Simulation summary

C13H11Br2NO3S2 (space group P-1) | r²SCAN+rVV10 | electron DOS effective mass 9.6 m_e | NC (300 K) 7.5e+20 per cm³ | energy difference between the first and second conduction bands 0.01 eV | effective mass of a hole (m*h) 4.5 m_e | hole density-of-states effective mass 4.6 m_e | hole effective density of states (Nv) at 300 K 2.5e+20 per cm³
SnMnAg2Br6 (space group R-3, #148) | r²SCAN+U+rVV10 | electron DOS effective mass 3.7 m_e | NC (300 K) 1.8e+20 per cm³ | energy separation to the next conduction band of the same spin 0.08 eV | effective mass of a hole (m*h) 2.4 m_e | hole density-of-states effective mass 4.3 m_e | hole effective density of states (Nv) at 300 K 2.3e+20 per cm³
Mo3ZrRb2O12 (space group C2/c, #15) | r²SCAN | electron DOS effective mass 3.3 m_e | NC (300 K) 1.5e+20 per cm³ | energy difference between the first and second conduction bands 0.07 eV | effective mass of a hole (m*h) 22 m_e | hole density-of-states effective mass 13 m_e | hole effective density of states (Nv) at 300 K 1.1e+21 per cm³
PdCdNa2F6 (space group P2_1/c, #14) | r²SCAN | electron DOS effective mass 21 m_e | NC (300 K) 2.5e+21 per cm³ | energy difference between the first and second conduction bands 0.00 eV | effective mass of a hole (m*h) 19 m_e | hole density-of-states effective mass 17 m_e | hole effective density of states (Nv) at 300 K 1.7e+21 per cm³
IrLu6Br10 (space group P-1, #2) | r²SCAN+rVV10 | electron DOS effective mass 2.5 m_e | NC (300 K) 1e+20 per cm³ | energy separation to the next conduction band of the same spin 1.13 eV | absolute energy difference between the majority- and minority-spin conduction band edges 1.16 eV | effective mass of a hole (m*h) 1.6 m_e | hole density-of-states effective mass 3.2 m_e
ThCaLi2Te4 (space group P2/m, #10) | r²SCAN+rVV10 | electron DOS effective mass 0.77 m_e | NC (300 K) 1.7e+19 per cm³ | energy difference between the first and second conduction bands 1.01 eV | effective mass of a hole (m*h) 0.81 m_e | hole density-of-states effective mass 2.0 m_e | hole effective density of states (Nv) at 300 K 7.3e+19 per cm³
VTl4Cl7 (space group C2/m, #12) | r²SCAN+U+rVV10 | electron DOS effective mass 12 m_e | NC (300 K) 1.1e+21 per cm³ | energy separation to the next conduction band of the same spin 1.13 eV | effective mass of a hole (m*h) 1.6 m_e | hole density-of-states effective mass 2.4 m_e | hole effective density of states (Nv) at 300 K 9.5e+19 per cm³
Cs2LaLuS4 (space group P-3m1) | r²SCAN+rVV10 | electron DOS effective mass 1.4 m_e | NC (300 K) 4.1e+19 per cm³ | energy difference between the first and second conduction bands 0.40 eV | effective mass of a hole (m*h) 3.3 m_e | hole density-of-states effective mass 8.6 m_e | hole effective density of states (Nv) at 300 K 6.3e+20 per cm³